Simulation summary

PtNi5Al6 in Pmmm, neutral Ni vacancy (site 1 of 3), 24-atom cell, from the pure elements | DFT-r2SCAN | defect formation energy 1.08 eV
tetragonal MoTiN in P4/nmm, #129, neutral nitrogen vacancy (V_N), 24-atom simulation cell, with respect to the elemental phases | DFT-PBEsol | defect formation energy 3.11 eV
Cr3Si-type PtTa3, neutral platinum vacancy (V_Pt), 32-site supercell, μ_Ta at the Ta-rich limit | r2SCAN+D3(BJ)-ATM (remark: doubtful: it includes the strain energy of another functional's geometry) | defect formation energy 3.49 eV
trigonal Al3BN2P2 in P3m1, #156, neutral phosphorus vacancy (V_P) (3-fold site), 32-atom simulation cell, with respect to the elemental phases | DFT (LDA) (remark: doubtful: it includes the strain energy of another functional's geometry) | defect formation energy 4.23 eV
Ni2InSn in Pmm2, neutral Ni-on-Sn antisite (site 2 of 3), 24-atom cell, from the pure elements | DFT-r2SCAN | defect formation energy 2.02 eV
rhombohedral Ba2KO6I in R-3, #148, neutral fluorine interstitial defect (F_i), 30-atom simulation cell, with respect to the elemental phases | r2SCAN+rVV10 (remark: doubtful: it includes the strain energy of another functional's geometry) | defect formation energy -0.66 eV
rhombohedral Al6GaSb7 in R3m, #160, neutral antimony vacancy (V_Sb) (site 2 of 7), 42-atom simulation cell, with respect to the elemental phases | r2SCAN+rVV10 | defect formation energy 3.82 eV
trigonal W4Ta2CN5 in P3m1, #156, neutral carbon vacancy (V_C), 48-atom simulation cell, with respect to the elemental phases | TM (remark: doubtful: it includes the strain energy of another functional's geometry) | defect formation energy 1.66 eV
orthorhombic Ga6PSb5 in Pmm2, #25, neutral interstitial phosphorus (P_i), 24-atom simulation cell, with respect to the elemental phases | DFT-r2SCAN | defect formation energy 1.86 eV
monoclinic Sn3Ge3Si in Cm, #8, neutral germanium-on-silicon antisite (Ge_Si) (site 1 of 2), 42-atom simulation cell, with respect to the elemental phases | DFT (LDA) (remark: doubtful: it includes the strain energy of another functional's geometry) | defect formation energy -0.25 eV
monoclinic NiFeSb6 in C2/m, #12, neutral antimony vacancy (V_Sb) (site 4 of 4), 32-atom simulation cell, with respect to the elemental phases | DFT-HSE06 (remark: doubtful: it includes the strain energy of another functional's geometry) | defect formation energy 3.00 eV
monoclinic AuI in C2/m, #12, neutral gold vacancy (V_Au) (site 2 of 2), 32-site supercell, μ_I at the I-rich limit | mBEEF (remark: doubtful: it includes the strain energy of another functional's geometry) | defect formation energy -0.31 eV
cubic Cr4MoHf in F-43m, #216, neutral hafnium vacancy (V_Hf), 24-atom simulation cell, with respect to the elemental phases | AM05 (remark: doubtful: it includes the strain energy of another functional's geometry) | defect formation energy 4.61 eV
tetragonal Ti2HfC2N in I4mm, #107, neutral hydrogen interstitial defect (H_i), 30-atom simulation cell, with respect to the elemental phases | DFT-PBEsol | defect formation energy 0.96 eV
Y3PdIn5 in P31m, neutral In vacancy (12-fold site), 27-atom cell, from the pure elements | PET-OMAD-S (machine-learned potential) | defect formation energy 1.70 eV
monoclinic BiAuSrSe3 in P21/m, #11, neutral bismuth vacancy (V_Bi), 24-atom simulation cell, with respect to the elemental phases | DFT-HSE06 (remark: doubtful: it includes the strain energy of another functional's geometry) | defect formation energy 2.17 eV
cubic ordered TaW0.5Mo0.5 in Fm-3m, #225, neutral tungsten-on-tantalum antisite (W_Ta), 32-atom simulation cell, with respect to the elemental phases | PET-OMat-S (machine-learned potential) | defect formation energy 0.08 eV
hexagonal SnAl5CaBa4 in P-6m2, #187, neutral aluminum vacancy (V_Al) (3-fold site), 33-atom simulation cell, with respect to the elemental phases | BEEF-vdW (remark: doubtful: it includes the strain energy of another functional's geometry) | defect formation energy 1.11 eV
LaV2Si2C in P4/mmm, neutral C vacancy, 24-atom cell, from the pure elements | MACE-MPA-0 (machine-learned potential) | defect formation energy 1.53 eV
triclinic NbTa3Ti4C8 in P-1, #2, neutral titanium vacancy (V_Ti) (site 2 of 2), 32-atom simulation cell, with respect to the elemental phases | PET-OMAD-S (machine-learned potential) | defect formation energy 7.04 eV
cubic RuMg2H6 in Fm-3m, #225, neutral hydrogen vacancy (V_H), 72-atom simulation cell, with respect to the elemental phases | DFT-HSE06 (remark: doubtful: it includes the strain energy of another functional's geometry) | defect formation energy 1.39 eV
Ge3Si2 in I41/amd, neutral Ge vacancy (next to 2 Ge and 2 Si), 30-atom cell, Si-rich | PET-OMAD-S (machine-learned potential) (remark: doubtful: a label or description may not fit the structure that was computed) | defect formation energy 2.50 eV
CsK2InCl6 in R3, neutral K-on-Cs antisite, 40-atom cell, from the pure elements | r2SCAN+rVV10 | defect formation energy 0.13 eV
rhombohedral VTi2Zr2C5 in R-3m, #166, neutral vanadium vacancy (Vac_V), 40-atom simulation cell, with respect to the elemental phases | MACE-MPA-0 (machine-learned potential) | defect formation energy 6.14 eV